compound  system  method  shortest bond length Pt-Pt [Å]  longest bond length Pt-Pt [Å]  bond length Pt-N (to the adsorbate) [Å]
Pt(111) (clean surface)  surface Pt atom (bonded to 9 Pt, and to N of the adsorbate; 0.2 Å above the adsorbate-free surface's top heavy atom; one of 2 alike) beside intact adsorbed Hf(NMe2)4, coverage 0.94 per nm²  r2SCAN+rVV10  2.79  2.91  2.09